Calculated properties

compound, space group, theory, volume [Å^3/atom]
NaCuMg28Al2O32, "Cmmm, #65", r²SCANh, 9.2